DFT results

r2SCAN+rVV10 predicts that Rb4AsH (C2/c) has an electric field gradient (EFG) V_zz at arsenic nuclei of 5.30 ×10²¹ V/m², an EFG asymmetry (As) of 0.24, a size of the As NMR quadrupolar coupling C_Q of 39.8 MHz, a highest zero-field quadrupole resonance frequency of the As nuclei of 20.1 MHz, an electric field gradient (EFG) V_zz at hydrogen nuclei of -0.015 ×10²¹ V/m² and an EFG asymmetry (H) of 0.80. r2SCAN+rVV10 gives Se2S (P2_1) a hydrostatic pressure coefficient of the energy gap of -137 meV/GPa, a calculated band gap volume deformation potential of 1.74 eV, a calculated hydrostatic deformation potential of the lowest direct gap (dE/d ln V) of 1.74 eV and a bulk modulus under hydrostatic loading of 12.7 GPa. r2SCAN+rVV10 predicts that UNa5Te5 (C2/m) has a maximum sphere-projected spin moment of 1.72 μB. r²SCAN predicts that KNbO8P2 (P2_1/c) has an electron band mass of 3.30 m₀.